First-principles data

| Crystal | Space group | Case | Theory | Exfoliation energy in HSE06+MBD-FI [meV/Å²] |
|---|---|---|---|---|
| VSe5 | Cmcm | scheme: MBD-FI, parts: layers | HSE06+MBD-FI (on r²SCAN+rVV10's structures) | 14.79 |